{"compound": "SnP2O7", "space_group": "P21/c", "system": "at 300 K", "method": "r²SCAN", "cubic-to-harmonic force ratio in percent at classical thermal displacements": 13, "percentage contribution of four-phonon processes to the scattering of heat-carrying phonons": 29, "percentage contribution of tunneling to thermal conductivity": 21}